Calculated properties

Calculations on gamma-Pt2Zn11 with r2SCAN yield a density of states at the Fermi level of 0.11 per eV per atom.
With r2SCAN, we obtain for Al2GaPd4Y (R-3m) a density of states at the Fermi level of 0.32 per eV per atom.
Calculations on Y2MnInC (P4/mmm) with r2SCAN yield a density of states at the Fermi level of 0.38 per eV per atom.
Calculations on LuPdSn (P-62m) with r2SCAN yield a density of states at the Fermi level of 0.38 per eV per atom.
Calculations on Y3Co7Si2 (R-3m) with r2SCAN yield a density of states at the Fermi level of 0.61 per eV per atom.
Calculations on half-Heusler AuMgSn with r2SCAN yield a density of states at the Fermi level of 0.33 per eV per atom.
Calculations on Ca6IrSb2 (P-62m) with r2SCAN+rVV10 yield a density of states at the Fermi level of 0.42 per eV per atom.
Calculations on BaNi2Zn (Pmma) with r2SCAN yield a density of states at the Fermi level of 0.61 per eV per atom.
With r2SCAN, we obtain for HfInMgZn (Pmmm) a density of states at the Fermi level of 0.32 per eV per atom.
With r2SCAN, we obtain for Ca2NiRhSi2 (P-4m2) a density of states at the Fermi level of 0.59 per eV per atom.
With r2SCAN, we obtain for AuAlSn (C2/m) a density of states at the Fermi level of 0.29 per eV per atom.
With r2SCAN, we obtain for F11Pa2Pb (Ibam) a density of states at the Fermi level of 0.56 per eV per atom.
Calculations on Au4Ba3Ca2Mg2 (P-3m1) with r2SCAN yield a density of states at the Fermi level of 0.54 per eV per atom.
With r2SCAN, we obtain for B2Pd2Rh3 (C2/m) a density of states at the Fermi level of 0.77 per eV per atom.
With r2SCAN, we obtain for breithauptite (nickel antimonide) a density of states at the Fermi level of 0.43 per eV per atom.
Calculations on Ag6AlZn3 (P2_1/m) with r2SCAN yield a density of states at the Fermi level of 0.25 per eV per atom.